Simulation summary

## an O vacancy near the interface of amorphous Al2O3 on SnO(001), 7.6 Å into the SnO from interface 2, at a site bonded to 4 Sn
HISS results
remark: one site in one model; one charge is only metastable; the same calculation in HSE06 missed its lab check
defect transition level (+1/0) above EV of SnO: -0.05 eV